Simulation summary

Task: estimate the r2SCAN result for LaMoO4Br (Pc).
Answer: elastic modulus c44 54.2 GPa, elastic modulus c55 25.5 GPa, elastic modulus c66 17.8 GPa, elastic modulus c15 0.0 GPa, elastic modulus c25 -0.3 GPa and elastic modulus c35 0.0 GPa

Q: What does r2SCAN give for YBi(AsO4)2 (I-4m2)?
A: The elastic modulus c11 is 227 GPa, the elastic modulus c12 is 41.4 GPa, the elastic modulus c13 is 91.7 GPa, the elastic modulus c33 is 309 GPa, the elastic modulus c44 is 50.6 GPa and the elastic modulus c66 is 13.5 GPa.